Calculated properties

- B1 magnesium oxide, substitutional scandium impurity at the magnesium site next to a substitutional scandium impurity at the magnesium site, charge 0, spin 1, about D2h symmetry, nucleus: O with 5 Mg at 2.07 to 2.12 Å and 1 Sc at 2.25 Å, 2.25 Å from the atom with the most spin, mean of 4 alike: HSE06 (remark: the sign means little, as η is near 1) quadrupolar coupling constant χ of oxygen-17 0.26 MHz, η_EFG 0.99
- amorphous SiO2 with 4.1 OH per nm², band of the O-H stretch of hydrogen-bonded OH bonded to Si (the higher in wavenumber of 2 such; one mode per cell) at the reacting site after the step O-H* + Si(nPr)(OMe)3 → O-Si(OMe)3* + C3H8, 1.5 nm² cell: r²SCAN+rVV10 (remark: such values missed their lab check in r2SCAN+rVV10; one small patch, and a learned potential made the glass; the product may have lower forms; rough for a hydrogen-bonded group) Morse estimate of the anharmonic vibrational wave number 3263 1/cm
- hydrogen-terminated germanium (111) with one Ge-H bond per top-layer atom, etch step (*Ge)GeH2(OH) + H2O(g) → *GeH + GeH2(OH)2(g) (H2O breaking the last Ge-Ge back bond), A_cell = 1.25 nm²: transition-state theory on HSE06-D3(BJ)//r²SCAN+rVV10 with a CCSD(T) cluster correction (remark: r2SCAN+rVV10 missed its lab check on barriers) log10 of the elementary-step rate per free surface site in s⁻¹ from the gas at p = 1 Torr and T = 25 °C -23.5, log10 of the elementary-step rate per free surface site in s⁻¹ from the gas at p = 1 Torr and T = 250 °C -12.5, log10 of the elementary-step rate per free surface site in s⁻¹ from the gas at p = 1 Torr and T = 600 °C -6.5, log10 of the rate constant in s⁻¹ for reaction from the adsorbed state at 25 °C -18.0, log10 of the rate constant in s⁻¹ for reaction from the adsorbed state at 250 °C -5.5
- the reaction Si2H6* → 2 SiH3* on Si-terminated IrSi(011) (axes b < a < c) precovered with 7.6 Si per nm², 1.57 nm² cell: rev-vdW-DF2 r‡(Si–Si), breaking bond 2.47 Å, ν_imag of the transition state (magnitude, slab frozen) 159 1/cm, Q_ads^TS (Bader, net) 0.00 e, ZPVE correction to the forward barrier height -0.03 eV
- osmium [P6₃/mmc, #194], Ru substituting for Os at the I2 intrinsic stacking fault on (0001): RPBE on r²SCAN geometries (remark: not checked against measurements) segregation energy at the site closest to the fault plane (negative = bound) -0.039 eV
- near-interfacial H_i defect in the a-Al₂O₃/single-layer MoS₂ heterostructure, 0.4 Å into monolayer MoS₂ from interface 1, bonded to 1 O in charge state +1 and to 1 S in charge state -1: HSE06+D3(BJ) (remark: one site in one model; its depth differs with its charge) total spin magnetization in charge state +1 0.00 μ_B, nearest-neighbor distance of the H atom, to O, charge state +1 0.982 Å, Q(H) from IAO analysis, charge state +1 0.41 e
- a single W adatom on Cu(100) under 3% of biaxial compression: transition-state theory on RPBE with r²SCAN+rVV10's prefactor (remark: not checked against measurements; the adatom is metastable, as it's lower once it enters or rearranges the surface; functionals disagree on its spin) site-to-site jump frequency per path along the easiest direction at 25 °C 120 s⁻¹, site-to-site jump frequency per path along the easiest direction at 100 °C 14000 s⁻¹, site-to-site jump frequency per path along the easiest direction at 250 °C 3.2e+06 s⁻¹, site-to-site jump frequency per path along the easiest direction at 400 °C 6.5e+07 s⁻¹
- baddeleyite (zirconia), substitutional silver impurity at the zirconium site, N↑ − N↓ equivalent to 1 μB at q = -2 and 0 μB at q = -3: r²SCAN (remark: such values missed their lab check) relaxation energy in charge state -2, from the equilibrium geometry of charge state -3 0.94 eV, Huang–Rhys factor S for relaxation in charge state -2 from the geometry of charge state -3 40, effective phonon energy ħΩ in charge state -2, along the -2/-3 configuration coordinate 18 meV, relaxation energy in charge state -3, from the equilibrium geometry of charge state -2 1.08 eV, Huang–Rhys factor S for relaxation in charge state -3 from the geometry of charge state -2 46, effective phonon energy ħΩ in charge state -3, along the -2/-3 configuration coordinate 19 meV
- rutile GeO2 [P42/mnm], Au on Ge's site, charge -1, spin 1, about D2h symmetry, nucleus: Ge with 6 O at 1.82 to 1.94 Å, 2.92 Å from the atom with the most spin, mean of 2 alike: PBEsol on HSE06 geometries e²qQ/h of ⁷³Ge -27.8 MHz, Voronoi spin population of the atom 0.001 electrons
- Hf₀.₅Zr₀.₅O₂ + 6.25 at.% Ba + 12.5 at.% Ta (cation basis), orthorhombic Pbca, antipolar, fully relaxed Hf₁₃Zr₁₃Ta₄Ba₂O₆₄ supercell, one special quasi-random structure: HSE06 on r²SCAN+rVV10 geometries (remark: not checked against measurements) ΔE relative to the polar Pca2_1 phase -12.7 meV per formula unit
- the reaction HCOOH* → CHOH* + O* on Mo(110) precovered with 1.7 C6H6 per nm², 1.75 nm² cell: r²SCAN+rVV10//rev-vdW-DF2 (remark: the same calculation in rev-vdW-DF2 missed its lab check on clean surfaces' barriers; the barrier may be too high, as the path starts above the reactants' lowest state; any barrier to entering the layer is left out) apparent activation energy relative to the gas-phase reactant -1.45 eV
- Ga₃AlP₄ [P4̄3m, #215], substitutional bismuth impurity at the gallium site, alloy with ordered site occupancies: DD-RSH-CAM (remark: spin-orbit coupling matters here, and is left out) E(+/2+) - E_VBM 0.71 eV, E_CBM - E(+/2+) 1.66 eV, E(0/+) - E_VBM 1.23 eV, E_CBM - E(0/+) 1.15 eV
- In-Ga-Zn oxide (amorphous, 1:3:2 metal atomic ratio), O atom (bonded to 1 In, 2 Ga and 1 Zn; to 1 In and 2 Ga without the defect; 3.09 Å from the defect) at an O vacancy with one H 2.2 Å away (charge -1; as H on metal; the missing O was bonded to 3 Ga; the metals nearest to the vacant site are Ga at 1.6 Å, Ga at 1.6 Å, Ga at 2.5 Å, Ga at 3.2 Å and Ga at 3.3 Å): r²SCAN (remark: not checked against measurements; a learned potential made the glass; metals trap two of the electrons, and in HSE06 such forms are almost never as stable as charge +1; without the cell's charged background, about 0.2 eV higher per unit of positive charge; with the core hole its sign may differ) initial-state oxygen 1s core-electron binding energy minus its mean value in the film without defects 0.34 eV, ΔEB(O 1s, initial state) with respect to the same site in the defect-free cell -0.11 eV
- film of Hf₀.₅Zr₀.₅O₂ on SiO₂-covered Si(001), O atom (bonded to 1 Hf at 1.93 Å and 1 Zr at 1.99 Å with an angle of 102°; 2.4 Å from the defect's centre; 0.2 Å into the amorphous SiO2 from the SiO2/Hf0.5Zr0.5O2 interface nearest the channel's lower face) at interstitial H (charge -1; 2.2 Å into the amorphous SiO2 from the SiO2/Hf0.5Zr0.5O2 interface nearest the channel's lower face) in a stack: HSE06 (remark: one small model of the interface) q_IAO(O) in the ground state -0.72 e
- gallium arsenide [F4̄3m, #216], Te_As substitutional defect in the As core of a 60° full dislocation, Burgers vector 1/2⟨110⟩, line along ⟨110⟩, glide plane (111), core structure: glide set, with a 5/7 ring and a single period, one defect per 16.0 Å of line: r²SCAN (remark: this method missed its lab check in Si; includes the potential of a charged line, which depends on the cell) dislocation binding energy of the defect with charge +1, positive if attractive 0.37 eV
- Si(110), with one H on each top Si atom, etch step (*Si)Si(OH)3 + H2O(g) + NH3(g) → *SiH + NH3(g) + Si(OH)4(g) (H2O breaking the last Si-Si back bond, with NH3 as the proton's relay; once the site has reacted with 2 H2O), 1.25 nm² cell: HSE06-D3(BJ)//r²SCAN+rVV10 (remark: not checked against measurements; may include the relief of strain in an etched pit) net energy change from isolated reactants to isolated products -2.23 eV, relative energy of the adsorbed product state (separated reactants = 0) -3.07 eV, product desorption energy (total for both gas molecules) 0.84 eV
- gaseous RhCp(CO)(thf), name: carbonyl(cyclopentadienyl)(tetrahydrofuran)rhodium: G0W0@ωB97X-D3(BJ)//ωB97X-D3(BJ) (remark: not checked against measurements) electron binding energy of occupied level 19, numbered downward from the highest with degenerate levels taken together 17.6 eV, electron binding energy of occupied level 20, numbered downward from the highest with degenerate levels taken together 17.6 eV, electron binding energy of occupied level 21, numbered downward from the highest with degenerate levels taken together 17.7 eV, electron binding energy of occupied level 22, numbered downward from the highest with degenerate levels taken together 20.2 eV, electron binding energy of occupied level 23, numbered downward from the highest with degenerate levels taken together 20.6 eV, electron binding energy of occupied level 24, numbered downward from the highest with degenerate levels taken together 22.1 eV
- indium gallium oxide (amorphous, 1 In per 2 Ga), O atom (bonded to 3 Ga; 2.74 Å from the defect) at an O vacancy holding one H (charge +1; as H on metal; the missing O was bonded to 1 In and 3 Ga; nearest metals Ga at 1.9 Å, Ga at 1.9 Å, Ga at 2.4 Å, In at 2.7 Å and Ga at 3.2 Å): r²SCAN (remark: such values missed their lab check; a learned potential made the glass) nuclear quadrupole coupling constant C_Q of ¹⁷O 5.91 MHz, quadrupolar asymmetry 0.20
- tantalum disilicide [P6₂22, #180], oxygen interstitial migration, highest saddle point along the three-dimensional migration path, O adjacent to 2 Si and 1 Ta: r²SCAN (remark: rough, from a coarse k-mesh) defect relaxation volume 12.1 Å^3
- Nb on Mo's site beside a vacancy of S in free-standing monolayer 2H-MoS2: dielectric-dependent range-separated hybrid r²SCAN (remark: a charge is only barely stable; such values missed their lab check) E(0/+) - E_VBM 0.12 eV, E_CBM - E(0/+) 2.64 eV, Fermi-level position of the +1/0 charge-state transition, with the vacuum level as zero -6.54 eV
- Ga vacancy near the SiO₂ interface on both polar faces of GaN, d = 1.2 Å from interface 2 into GaN, (0001̄) N-face of GaN abutting SiO₂, NN: 4 N: TASK (remark: one site in one model; includes a wider rearrangement of the stack; not converged with the cell's size; the same calculation in HSE06 missed its lab check) spacing of the (q/q−1) and (q+1/q) charge transition levels, U_eff = ε(q/q−1) − ε(q+1/q), at q = +3 0.80 eV, spacing of the (q/q−1) and (q+1/q) charge transition levels, U_eff = ε(q/q−1) − ε(q+1/q), at q = +2 0.48 eV, spacing of the (q/q−1) and (q+1/q) charge transition levels, U_eff = ε(q/q−1) − ε(q+1/q), at q = +1 0.56 eV
- oxygen vacancy (V_O) in the vicinity of the GeO₂/Ge(110) interface, 0.6 Å from interface 1 in a-GeO₂, coordinated by 2 Ge: HISS (remark: one site in one model; shallow levels aren't counted) charge state stable for all Fermi levels in the Ge band gap 0.00 e
- inward diffusion of P at the stepped Ir(211) surface, 1.4 P atoms/nm², from its most stable site on the surface to that up to 2.15 Å deep: RPBE + harmonic transition-state theory on rescaled rev-vdW-DF2 geometries and vibrations (remark: not checked against measurements; the saddle leads to a state with a displaced host atom) log10 k (k in s⁻¹) at 200 °C -15.5, log10 k (k in s⁻¹) at 300 °C -10.6, log10 k (k in s⁻¹) at 400 °C -7.2
- bare (111) surface of cubic bixbyite In₂O₃, F atom (bonded to 3 In of the surface) of reacted F2 (split into 2 × F (on In)), adsorption density 0.56 nm⁻²: r²SCAN+rVV10 (remark: other products may be lower) shortest adsorbate–surface F–In distance 2.20 Å, longest F–In bond length to the surface 2.26 Å, vertical offset Δz from the highest non-H atom of the pre-adsorption surface -0.6 Å